Computed values

We ran HSE12 on monoclinic GaPSbSr₂ (010) [P2₁/m, no. 11] (8.8 Å film) (remark: doubtful: this k-mesh is coarse for a metal) and found that its electron affinity is 2.91 eV.